First-principles data

Crystal	Space group	Method	ΔEf [eV/atom]
tetragonal Nb2Se	P4/nmm	rVV10	-0.48
tetragonal AgBPbO4	I-4	MACE-MPA-0 (machine-learned potential)	-1.31